Computed values

Task: estimate the DFT-r2SCAN result for AgAu$_3$Pt$_5$Pd$_2$ (Cm, No. 8).
Answer: density 17.82 g/cm³, mean distance to the nearest neighbour 2.776 Å, lattice constant a 14.54 Å, lattice constant b 3.996 Å, lattice constant c 6.222 Å and β of the conventional cell 103.4 °